CrSnS3 (R-3), 119Sn Mössbauer spectrum / r²SCAN+rVV10 / mean isomer shift δ with respect to CaSnO3 or SnO2: 2.54 mm/s
Ba2MgIn3Sn4 (P-4m2, tetragonal), 119Sn Mössbauer spectrum / r²SCAN / mean isomer shift δ with respect to CaSnO3 or SnO2: 2.19 mm/s
Sc11Ir4Sn9 (Cmmm, orthorhombic), 119Sn Mössbauer spectrum / r²SCAN / mean isomer shift δ with respect to CaSnO3 or SnO2: 1.87 mm/s
Ta4Nb2Sn3C3 (C2/c, monoclinic), 119Sn Mössbauer spectrum / r²SCAN / mean isomer shift δ with respect to CaSnO3 or SnO2: 1.91 mm/s
MnSn2S4 (Imma, orthorhombic), 119Sn Mössbauer spectrum / r²SCAN / mean isomer shift δ with respect to CaSnO3 or SnO2: 2.81 mm/s
SrMgSn (P-62m, hexagonal), 119Sn Mössbauer spectrum / r²SCAN / mean isomer shift δ with respect to CaSnO3 or SnO2: 1.84 mm/s
La2Ni4GaSn3 (P-4m2, tetragonal), 119Sn Mössbauer spectrum / r²SCAN / mean isomer shift δ with respect to CaSnO3 or SnO2: 1.71 mm/s
Mg2PdSn2 (C2/m), 119Sn Mössbauer spectrum / r²SCAN / mean isomer shift δ with respect to CaSnO3 or SnO2: 1.99 mm/s
HfTiPd2Sn2 (Pm, monoclinic), 119Sn Mössbauer spectrum / r²SCAN / mean isomer shift δ with respect to CaSnO3 or SnO2: 1.52 mm/s
Sr3In8Sn3 (Immm), 119Sn Mössbauer spectrum / r²SCAN / mean isomer shift δ with respect to CaSnO3 or SnO2: 2.67 mm/s
Ba7Sn3O2 (Cmmm, orthorhombic), 119Sn Mössbauer spectrum / r²SCAN / mean isomer shift δ with respect to CaSnO3 or SnO2: 2.01 mm/s
Sn13O10F6 (C2/c), 119Sn Mössbauer spectrum / r²SCAN / mean isomer shift δ with respect to CaSnO3 or SnO2: 3.05 mm/s